Calculated properties

With DFT (PBEsol), we obtain for yttrium hexaboride (YB6) (Pm-3m) a lattice parameter a of 4.076 angstrom. In experiments on it, a = 4.102 Å (CaB6 type, single crystal, X-ray diffraction).